Simulation summary

* NaInS2 (R3m): HSE06 calculated band gap 2.82 eV; vs experimental value: NaInS2 (R-3m): band gap 2.3 eV
* NaGeH (P2_1/m): MACE-MPA-0 (machine-learned potential) lowest optical phonon at the zone centre (negative if imaginary) 96.33 cm⁻¹
* WNi2Ag (P4/mmm): PBEsol lowest optical phonon at the zone centre (negative if imaginary) 98.46 cm⁻¹, resistivity from phonons at 300 K (in the basal plane) 9.350 μΩ cm, resistivity from phonons at 300 K (along c) 10.58 μΩ cm, electron-phonon coupling constant λ 0.263, electrons' mean free path at 300 K 10.11 nm
* Pb4Te2BrCl3 (Cm): rSCAN (remark: doubtful: it includes the strain energy of another functional's geometry) energy of mixing from Pb2TeBr2 and Pb2TeCl2 in the R-3m structure 0.742 meV/atom
* InGaPAs (Pmm2): PBEsol shear modulus (Hill average) 36.49 GPa, Young's modulus (Hill average) 92.76 GPa, Poisson's ratio (Hill average) 0.271, Vickers hardness (empirical estimate) 5.510 GPa, longitudinal speed of sound in a polycrystal 4.805 km/s
* ZrTa2TiSi2 (Cm): LDA (remark: doubtful: it includes the strain energy of another functional's geometry) energy of formation -0.65 eV/atom
* LaPdIrGe2 (I-4m2): SevenNet-0 (machine-learned potential) energy of formation -0.84 eV/atom
* Fe2CoPd2Ni (P4mm): HSE06 density of states within about 0.2 eV of the Fermi level 0.456 states/eV per atom, spin polarisation near the Fermi level -54.62 %, largest spin moment on one atom 3.510 μB
* Sc3ZnAl2 (P4/mmm): HSEsol volume 18.6 Å³/atom
* CsRbLi4P2 (Pmm2): DD-r2SCANH calculated band gap 2.10 eV
* TaPt2Cu (Pmmm): optB88-vdW density of states within about 0.2 eV of the Fermi level 0.476 states/eV per atom, mean Fermi velocity 5.819 10⁵ m/s
* Ag2In (C2/c): PBEsol density of states within about 0.4 eV of the Fermi level 0.275 states/eV per atom